{"formula": "a-InGaZnO4 (cooling rate 3 K/ps)", "case": "In atom (with a share of the trapped electrons; neighbours O at 2.13, 2.15 and 2.16 Å; nearest metal Ga at 2.60 Å; 2.11 Å from the defect) at an O vacancy holding one H (charge -1; as H on metal; the missing O was bonded to 1 Ga and 3 Zn; nearest metals Zn at 2.0 Å, Ga at 2.0 Å, In at 2.1 Å, Zn at 2.8 Å and Ga at 2.9 Å)", "xc": "r²SCAN ΔSCF", "remark": "not checked against measurements; a learned potential made the glass; metals trap two of the electrons, and in HSE06 such forms are almost never as stable as charge +1; without the cell's charged background, about 0.2 eV higher per unit of positive charge", "core-level In 3d binding-energy shift (relative to its element's mean in the defect-free film) [eV]": -0.07}